Computed values

a-HfO₂ on a-SiO₂, O atom (bonded to 1 Si at 1.62 Å and 1 Hf at 1.98 Å with an angle of 130°; 2.4 Å from the defect's centre; 1.5 Å into the amorphous SiO2 from the interface) at interstitial H (charge -1; 1.5 Å into the amorphous SiO2 from the interface) in a stack by HSE06 ΔSCF (remark: atoms' shifts narrowly missed their lab check; one small model of the interface; includes this model's interface dipole) => O 1s chemical shift from the average binding energy in the bulk-like region of the amorphous HfO₂ in the absence of the defect -0.36 eV
α-alumina [R3̄c], La_Al–V_Al, charge -3, atom: O with 2 Al at 1.72 to 1.80 Å and 1 La at 2.06 Å, 2.0 Å from the defect by PBEsol ΔSCF on r²SCAN geometries (remark: such values missed their lab check) => O 1s BE shift vs. pristine crystal -2.51 eV